Task: estimate the HISS result for the (010) face of ordered LaP$_{0.2}$As$_{0.8}$ in Immm (film thickness 9.1 Å) (remark: doubtful: this k-mesh is coarse for a metal).
Answer: electron affinity 3.7 eV

Q: What does HSE03 give for the (010) surface of HgZn2Se3 in Cc (18.5 Å film)?
A: The theoretical smallest direct gap is 1.582 eV.

Task: estimate the DFT (PBEsol) result for the (100) face of Pd1 V1 in P4/nmm (film thickness 13.8 Å).
Answer: theoretical band gap 0.0 eV

Task: estimate the r2SCAN meta-GGA result for As3 Ba4 F4 P1 Ru4 in I4mm.
Answer: theoretical band gap 0.0 eV

Task: estimate the r2SCAN meta-GGA result for Mo1 Ta1 W2 in F$\bar{4}$3m.
Answer: volume 16 Å³ per atom

Task: estimate the DFT (PBEsol) result for the (100) face of Mg2 O3 Sr1 in Immm (film thickness 10.0 Å).
Answer: theoretical smallest direct gap 2.488 eV

Task: estimate the r2SCAN meta-GGA result for the (001) face of Co4 Ge6 Mg1 in I$\bar{4}$2m (film thickness 8.6 Å) (remark: doubtful: the average over energy may be far from the value at the Fermi level itself, and can even change the other way).
Answer: density of states within about 0.2 eV of the Fermi level 0.327 states/eV per atom

Q: What does DFT (PBEsol) give for Zn3Se2Te in I-4m2?
A: The elastic constant C13 is 47.88 GPa, the elastic constant C33 is 80.61 GPa, the elastic constant C44 is 35.99 GPa, the Poisson's ratio (Hill average) is 0.304, the longitudinal speed of sound in a polycrystal is 4.150 km/s and the transverse speed of sound in a polycrystal is 2.204 km/s.

Q: What does HSE06 hybrid DFT give for Ca2 La1 Mg3 in P4/mmm?
A: The density of states within about 0.2 eV of the Fermi level is 0.798 states/eV per atom.

Q: What does HSE06 hybrid DFT give for the (10$\bar{1}$0) face of Cu1 In1 Y1 in P$\bar{6}$2m (film thickness 19.3 Å)?
A: The theoretical band gap is 0.0 eV.

Task: estimate the vdW-DF-cx result for Sn6Ge14As in Cm (middle pair).
Answer: density of states within about 0.4 eV of the Fermi level 0.221 states/eV per atom

Q: What does HSE06 hybrid DFT give for neutral P on the N site (site 2 of 2) in In3 N1 P1 Sb1 in Cm (pure-element reservoirs, 36-atom supercell) (remark: doubtful: it includes the strain energy of another functional's geometry)?
A: The defect formation energy is -1.7 eV.

Task: estimate the rVV10 result for neutral Sn on the Rh site in Ba1 Ir1 Rh1 Sn2 in P4/nmm (30-atom simulation cell).
Answer: density of states within about 0.4 eV of the Fermi level 0.650 states/eV per atom

Task: estimate the HSE06 hybrid DFT result for Be1 Cd2 Hg2 S5 in P1.
Answer: mean distance from Hg to its 4 nearest neighbours 2.563 Å

Q: What does r2SCAN meta-GGA give for the (110) face of In3 N1 P2 in Cmc2$_1$ (film thickness 11.5 Å)?
A: The ionization potential is 5.4 eV.

Task: estimate the DFT (PBEsol) result for the (100) face of Au2 Ba1 Ga1 Ge1 in P4/nmm (film thickness 4.6 Å).
Answer: work function 3.1 eV